{"formula": "bare (110) face of tungsten", "case": "reaction HfCl4 → HfCl3* + Cl* at a full inhibitor layer of benzotriazole (bound by benzotriazole → C6H5N3*; 2.0 per nm²), less one molecule per cell,, 1.48 nm² supercell", "xc": "r2SCAN+rVV10", "Bader charge of the reacting W atom at the transition state [e]": 0.06, "Bader charge of the reacting Hf atom at the transition state [e]": 1.82, "Bader charge of the reacting Cl atom at the transition state [e]": -0.66}